Relaxed structures from a DFT study of the aqueous cleavage of the Al-O bond of Al(OH)2(H2O)-OSi(OH)3 (a cluster model of a silicate of Al) by acid hydrolysis with H3O⁺; 3 further explicit waters, hydrolysis

They can include metastable forms and fragments. Learned potentials proposed many of the starting structures.

The products' complex (1 Al, 16 H, 11 O and 1 Si atoms, charge +1, singlet), relaxed in B3LYP-D4 in a continuum of water:
29
pbc="F F F"
O -0.356 -2.755 1.59
Si 0.22 -1.848 2.806
O 0.541 -2.763 4.123
O -0.762 -0.613 3.205
O 1.681 -1.264 2.264
Al -0.545 0.413 -0.526
O 1.294 -0.17 -0.171
O -1.198 -1.273 -0.352
O 1.706 1.799 -3.203
O -2.267 1.188 -1.171
O -0.195 0.049 -2.439
O -0.872 0.977 1.16
O 0.265 2.191 -0.946
H -0.715 -2.221 0.798
H -0.193 -3.097 4.66
H 2.184 -0.675 2.847
H 1.51 -0.54 0.728
H -2.159 -1.35 -0.415
H 1.617 2.364 -3.987
H 2.649 1.579 -3.141
H 1.694 -0.772 -0.819
H -2.99 1.224 -0.523
H -2.647 0.846 -1.997
H 0.528 0.54 -2.904
H -0.128 -0.889 -2.68
H -0.497 1.833 1.405
H -0.87 0.055 2.444
H 0.866 2.243 -1.731
H -0.36 2.929 -1.025

The reactants' complex (1 Al, 16 H, 11 O and 1 Si atoms, charge +1, singlet), relaxed in B3LYP-D4 in a continuum of water:
29
pbc="F F F"
O -1.944 -1.9 -2.168
Si -1.292 -0.509 -1.589
O -2.492 0.596 -1.287
O -0.289 0.01 -2.793
O -0.465 -0.625 -0.245
Al -0.157 0.065 1.393
O -1.226 -1.467 2.143
O 0.16 0.682 3.047
O 1.99 1.045 -1.755
O -1.862 1.118 1.274
O 1.452 -1.021 1.527
O 2.912 -1.281 -0.64
O 0.821 1.573 0.585
H -2.634 -2.339 -1.649
H -3.221 0.736 -1.909
H 2.029 -0.817 2.279
H -1.64 -1.339 3.012
H -0.59 1.053 3.529
H 2.465 1.717 -2.268
H 1.225 0.751 -2.307
H -1.894 -1.879 1.572
H -1.822 2.044 1.562
H -2.279 1.11 0.377
H 2.041 -1.134 0.717
H 2.723 -0.439 -1.119
H 3.868 -1.278 -0.478
H -0.593 0.022 -3.713
H 1.407 2.063 1.182
H 1.307 1.442 -0.277
